crystal & space group & case & functional & remark & result \\
\hline
LaAlO3 in the amorphous state & - & reaction La-O + H2 → La-H + H-O of one molecule with one La-O bond, at one 2.4 Å bond picked for a low transition state, with the attacked La bonded to 7 O, and the leaving O to 1 Al and 2 La at angles of 102° and 125° to the bond, before the molecule comes & r2SCAN+rVV10 & a learned potential made the glass & Bader charge of the attacked La 2.18 e; Bader charge of the leaving O -1.51 e \\
substitutional fluorine impurity (F_O) in an amorphous oxide of In and Ga in the atomic ratio 2:1 & - & - & DD-PBE0 & a learned potential made the glass; not checked against measurements; a lower hop is often missed; one hop doesn't show how mobile it is; the sites that gave a value needn't be typical & standard deviation over sites of the lowest single-hop barrier (charge +1, F moves to another place) 0.73 eV \\
α-Al2O3 & R-3c & Ir interstitial (Ir_{i}), lowest-energy structure taken separately for each charge & DFT-HSE06 & the supercell may bias an open shell's anisotropy; not checked against measurements & lowest principal value of the elastic dipole (positive if it expands the crystal) (charge +2, Fermi level at the valence band top) 19.4 eV; middle principal value of the elastic dipole (positive if it expands the crystal) (charge +2, Fermi level at the valence band top) 22.8 eV; highest principal value of the elastic dipole (positive if it expands the crystal) (charge +2, Fermi level at the valence band top) 47.7 eV \\
AlN & - & pair made of N-site O and Al-site Si (ON–SiAl), charge +1, spin 1/2, about Cs symmetry, nucleus: N with 1 Si at 1.78 Å and 3 Al at 1.92 to 1.95 Å, 1.78 Å from the atom with the most spin, mean of 2 alike & PBEsol on HSE06 geometries & this charge is never the stable one & isotropic ¹⁴N hyperfine coupling a 22.3 MHz; axial ¹⁴N hyperfine coupling b (A∥ = a + 2b) 2.65 MHz; quadrupole coupling eQVzz/h of ¹⁴N 0.98 MHz; net spin on the atom (in its Voronoi cell) 0.059 electrons \\
SnF4(001) & - & reaction SnH4* → Sn vacancy + SnH4(g) at a top Sn atom (originally bonded to 6 F), 1.65 nm² cell & rev-vdW-DF2//r2SCAN+rVV10 & not checked against measurements; a state may be metastable & desorption energy of the etch product 2.32 eV \\
amorphous oxide of Ga and Zn in the atomic ratio 1:1 & - & O atom (bonded to 2 Ga and 1 Zn at 1.81 to 1.93 Å), defect-free, melt-quenched sample 5 & LAK on r2SCAN geometries & such values missed their lab check; a learned potential made the glass & quadrupole coupling C_Q of ¹⁷O 5.20 MHz \\
ZB GaN containing 12.5% beryllium and 12.5% titanium (cation basis) & - & cell and ions relaxed to zero stress, single Ga36Be6Ti6N48 SQS cell & DFT (LDA) & not checked against measurements & energy relative to the wurtzite phase -5.5 meV per formula unit \\
clean nickel (111) surface & - & ordered monolayer of the sulfonic acid C12H26O3S (R-SO3H → RSO3* + ½ H2, R = dodecyl), molecules packed at 3.85 per nm², 1 to a cell & optB88-vdW on rev-vdW-DF2 geometries & not checked against measurements & reaction energy per molecule (from the uncoated surface and the gas, negative if favourable) -2.47 eV \\
cubic Al4AsSb3 & P-43m & As-site O (OAs), atomically ordered alloy & r2SCAN+rVV10 & - & Bader charge of the O atom (defect charge +1) -1.79 e; Bader charge of the O atom (defect charge -1) -1.83 e \\
bare W(110) & - & Cl atom (in ClSi; bonded to Si) of reacted SiCl2 (split into ClSi (on W) and Cl (on W)), coverage 0.88 per nm² & PBEsol ΔSCF on r2SCAN+rVV10 geometries & not checked against measurements; other products may be lower & core-level Cl 2p3/2 binding-energy shift (relative to Cl bonded to Si in gaseous SiCl2, after adding the adsorbate-free surface's work function) -2.25 eV \\
Al/V co-substituted Pca2₁ Hf0.5Zr0.5O2 (Al on 9.38% of cation sites, V on 9.38% of cation sites) & - & fully relaxed, one Hf13Zr13Al3V3O64 special quasirandom structure (SQS), single-domain, x_1 along the long axis and x_3 along P, with P referenced to fluorite & r2SCAN+rVV10 & not checked against measurements & elastic constant C11 198 GPa; elastic constant C22 329 GPa; elastic constant C33 359 GPa; elastic constant C23 129 GPa; elastic constant C13 68 GPa; elastic constant C12 75 GPa \\
SiO2/Si0.75Ge0.25(001) strained to Si & - & Ge atom (bonded to 3 Si at 2.40 to 2.55 Å; 2.0 Å from the defect's centre; 7.3 Å into the Si0.75Ge0.25 from the interface) at a Ge vacancy (charge 0; 6.3 Å into the Si0.75Ge0.25 from the interface) in a stack & PBEsol ΔSCF on HSE06 geometries & atoms' shifts narrowly missed their lab check; one small model of the interface; the alloy is an ordered stand-in; not converged with the cell's size & core-level Ge 2p binding-energy shift (relative to the mean line inside the Si0.75Ge0.25 without the defect) -0.33 eV; initial-state part of the Ge 2p shift (relative to the mean line inside the Si0.75Ge0.25 without the defect) -0.03 eV \\